Q: What does r2SCAN+rVV10 give for HoFeO3 in Pnma?
A: The conduction-band effective mass is 3.22 m0.

Q: What does HSE06 with spin-orbit coupling where it matters, over all directions give for CdZnS2 in P-4m2, tetragonal (carriers: electrons)?
A: The conduction-band effective mass is 0.19 m0.

Q: What does r2SCAN+rVV10, without spin-orbit coupling, over all directions give for InPS4 in I-4, tetragonal?
A: The conduction-band effective mass is 0.85 m0.

Q: What does HSE06 with spin-orbit coupling where it matters, over all directions give for In6WO12 in R-3, rhombohedral?
A: The conduction-band effective mass is 0.29 m0.

Q: What does HSE06 with spin-orbit coupling where it matters, over all directions give for MgZrN2 in I41/amd, tetragonal?
A: The conduction-band effective mass is 0.28 m0.

Q: What does r2SCAN+rVV10, without spin-orbit coupling, over all directions give for SrS2 in I4/mcm?
A: The conduction-band effective mass is 0.57 m0.

Task: estimate the HSE06 with spin-orbit coupling where it matters, over all directions result for MgZn3O4 in Cm, monoclinic.
Answer: conduction-band effective mass 0.29 m0

Task: estimate the r2SCAN+rVV10 result for NaZnF3 in Pnma.
Answer: conduction-band effective mass 0.50 m0

Q: What does HSE06 with spin-orbit coupling where it matters, over all directions give for MgCdGe2P4 in I-4, tetragonal (carriers: electrons)?
A: The conduction-band effective mass is 0.35 m0.

Task: estimate the HSE06 with spin-orbit coupling where it matters, over all directions result for CdTi2O5 in Cmcm, orthorhombic.
Answer: conduction-band effective mass 2.24 m0

Task: estimate the r2SCAN, over all directions result for HfSnTe4 in Cmc21, orthorhombic.
Answer: conduction-band effective mass 0.44 m0

Q: What does HSE06 with spin-orbit coupling where it matters give for BaZnS2 in Pnma, orthorhombic (carriers: electrons)?
A: The conduction-band effective mass is 0.46 m0.

Q: What does r2SCAN+rVV10 give for melilite-type Ba2CdGe2O7?
A: The conduction-band effective mass is 0.40 m0.

Q: What does r2SCAN+rVV10, without spin-orbit coupling, over all directions give for LiGaMo2O8 in P-1, triclinic?
A: The conduction-band effective mass is 5.69 m0.

Q: What does r2SCAN, without spin-orbit coupling, over all directions give for Mg3ZnS4 in I-42m, tetragonal?
A: The conduction-band effective mass is 0.27 m0.

Task: estimate the r2SCAN, without spin-orbit coupling, over all directions result for monoclinic Cu2SiS3 in Cc, monoclinic.
Answer: conduction-band effective mass 0.33 m0

Task: estimate the r2SCAN, without spin-orbit coupling, over all directions result for MgZn4S5 in P3m1, trigonal.
Answer: conduction-band effective mass 0.22 m0

Task: estimate the HSE06 with spin-orbit coupling where it matters, over all directions result for Sn3WO6 in R-3, rhombohedral (carriers: electrons).
Answer: conduction-band effective mass 0.89 m0

Task: estimate the HSE06 with spin-orbit coupling where it matters, over all directions result for In5As3S3 in Pmm2 (carriers: electrons).
Answer: conduction-band effective mass 0.13 m0

Task: estimate the HSE06 with spin-orbit coupling where it matters, over all directions result for Sr2(O2)F2 in C2/m, monoclinic.
Answer: conduction-band effective mass 0.99 m0

Q: What does DFT-r2SCAN give for β-zinc tetraborate?
A: The conduction-band effective mass is 0.70 m0.

Task: estimate the HSE06 with spin-orbit coupling where it matters, over all directions result for petedunnite (CaZnSi2O6).
Answer: conduction-band effective mass 0.42 m0

Task: estimate the DFT-r2SCAN result for CdAl4O7 in C2/c.
Answer: conduction-band effective mass 0.43 m0

Q: What does r2SCAN+rVV10, without spin-orbit coupling, over all directions give for Sr2VN3 in C2/c, monoclinic?
A: The conduction-band effective mass is 0.92 m0.